First-principles data

At the DFT-r2SCAN level, tetragonal AcBiTe (space group I4/mmm, #139) shows an average volume per atom of 35.7 Å3/atom.